{"formula": "a 6-layer stack of MoS2 in AbA BcB CaC AbA BcB AbA stacking", "case": "sites lettered from the bottom, anions in capitals", "xc": "rev-vdW-DF2", "remark": "not checked against measurements", "valence band maximum with respect to the top-surface vacuum level [eV]": -5.511, "CBM vs. vacuum (top surface) [eV]": -4.666}